First-principles data

Compound  Case  Theory  Remark  Result
α-cristobalite SiO2(101) surface with 4.9 single silanol groups/nm²  reaction O-Sn(tBu)(NMe2)2* + NH3 → O-Sn(tBu)(NH2)(NMe2)* + HNMe2 (co-reactant's ligand exchange; following O-H* + Sn(tBu)(NMe2)3 → O-Sn(tBu)(NMe2)2* + HNMe2; the grafted Sn is bonded to one O of the surface), simulation box cross-sectional area: 1.63 nm2  r²SCAN+rVV10  -  highest occupied level of the slab (after the step, with any gaseous product gone, relative to vacuum) -5.80 eV; lowest unoccupied level of the slab (after the step, with any gaseous product gone, relative to vacuum) -1.59 eV; change in the cell's outward dipole (after the step, with any gaseous product gone, from the surface before the step) 0.06 e Å
Si(110), with one H on each top Si atom  etch step H2O2(g) → H2O (near the surface, with no covalent bond to it) + O (on the site's own Si and its neighbour Si), with the surface's Si-Si (the named bond) parted (the first reaction of H2O2 near the Si-Si chain bond of (*Si)(*SiH)2Si(OH)), 1.25 nm² cell  r²SCAN+rVV10  its k-points omit Γ, so the gap may be too wide  highest occupied level of the slab (before the step, relative to vacuum) -5.38 eV; lowest unoccupied level of the slab (before the step, relative to vacuum) -3.31 eV
Ge(100)-2×1 with the dangling bond of every dimer atom saturated by one H  etch step (*Ge)2(*GeH)Ge(OCH3) + HF(g) → (*Ge)2GeF(OCH3) + *GeH2 (HF breaking the Ge-Ge dimer bond), simulation box with 1.28 nm² in-plane area  r²SCAN+rVV10  its k-points omit Γ, so the gap may be too wide  highest occupied level of the slab (before the step, relative to vacuum) -5.00 eV; lowest unoccupied level of the slab (before the step, relative to vacuum) -3.62 eV